We ran r2SCAN on an O atom (bonded to 1 In and 3 Zn; 3.30 Å from the defect) at interstitial H (charge -1; as H on metal; nearest metals Zn at 1.6 Å, In at 1.9 Å, Zn at 2.1 Å, Zn at 2.6 Å and Zn at 3.2 Å) in amorphous In-Zn oxide (In:Zn = 1:2) (remark: not checked against measurements; a learned potential made the glass; usually not the lowest form at this charge; without the cell's charged background, about 0.2 eV higher per unit of positive charge; with the core hole its sign may differ) and found that its initial-state oxygen 1s core-electron binding energy minus its mean value in the film without defects is -0.28 eV and its O 1s binding energy shift without final-state effects, relative to the same atom in the absence of the defect is -0.06 eV.